Calculations on a (110)-oriented surface of Mo3Cr4 intermetallic (space group I4/mmm) (8.4 Å film) with LDA yield a calculated E_gap of 0.00 eV.
Experimentally, TiO2 (P42/mnm) has a band gap of 3.0 eV (rutile, direct). With HSE06, we obtain for rutile TiO2 (space group P42/mnm) a calculated E_gap of 3.36 eV.
With HISS+SOC, we obtain for the (110) surface of Ba4TeI4 (space group C2/m) (9.2 Å film) a calculated E_gap of 0.23 eV.
Calculations on the (110) surface of Ti3MoNi2 (space group P4/mmm) (4.4 Å film) with HSE06 yield a calculated E_gap of 0.00 eV.
Calculations on a (100)-oriented film of strontium silver gallium sulfide (SrAg2GaS4) (about 10 Å thick (on the ordered crystal's own axes), with O for the outermost S) with HSE06 yield a calculated E_gap of 0.00 eV.
With HSE06, we obtain for a (0001)-oriented film of VSn2 intermetallic (about 7 Å thick) a calculated E_gap of 0.00 eV.
Measurements on bulk Bi2Pd (α, C2/m) find a band gap of 0 eV (a metal, no gap). With MGGAC, we obtain for a (110)-oriented surface of Bi2Pd intermetallic (space group Fm-3m) (14.3 Å film) a calculated E_gap of 0.00 eV.
In experiments on VRu (Pm-3m), the band gap is 0 eV (CsCl type, a metal, no gap). Calculations on B2 VRu (space group Pm-3m) with r²SCAN+SOC yield a calculated E_gap of 0.00 eV.
Calculations on a (110) film of Zr3Ti2Zn (about 9 Å thick, with Mn for the outermost Ti) with PBEsol yield a calculated E_gap of 0.00 eV.
Calculations on LaFeCN(100) (space group P4/nmm) (3.6 Å film) with r2SCAN yield a calculated E_gap of 0.00 eV.
With HISS, we obtain for a (11-20)-oriented surface of lead cadmium tin telluride (Pb2CdSnTe4) (space group R3m) (4.5 Å film) a calculated E_gap of 1.78 eV.
With AK13, we obtain for BaY2O4 (space group Fd-3m) a calculated E_gap of 4.96 eV.